Simulation summary

formula, symmetry, functional, result
copper germanium telluride (Cu₂GeTe₃), Imm2, r²SCAN+rVV10, ρλ along the worst axis 153 ×10⁻¹⁶ Ω m²
CuMnAm2O6, P21/c, r²SCAN+U, ρλ along the worst axis 370 ×10⁻¹⁶ Ω m²; transport spin polarization P_t 100 %
NbRuPd, Cmcm, DFT (r2SCAN), ρλ along the worst axis 28.3 ×10⁻¹⁶ Ω m²
GdRu₂Ge₂, I4/mmm, DFT (r2SCAN), ρλ along the worst axis 19.1 ×10⁻¹⁶ Ω m²; transport spin polarization P_t 21 %